## 4H-SiC (P6$_{3}$mc), defect pair of Si-site Sc and the C self-interstitial, 4H polytype, charge 0, spin 1/2, on the quasi-cubic site of Si, about Cs symmetry, nucleus: Si with 4 C at 1.83 to 1.95 Å, 4.6 Å from the atom with the most spin
DFT-HSE06 results
remark: the isotropic part lacks core polarization
²⁹Si A-tensor principal component of least magnitude: -12.8 MHz
intermediate-magnitude principal value of the ²⁹Si hyperfine tensor: -13.1 MHz
largest-magnitude principal value of the ²⁹Si hyperfine tensor: -18.3 MHz